DFT results

The (110) surface of WCrB2 in I41md (6.4 Å film) was studied in HISS, where its DOS near EF (about ±0.4 eV) equals 0.301 states/eV per atom.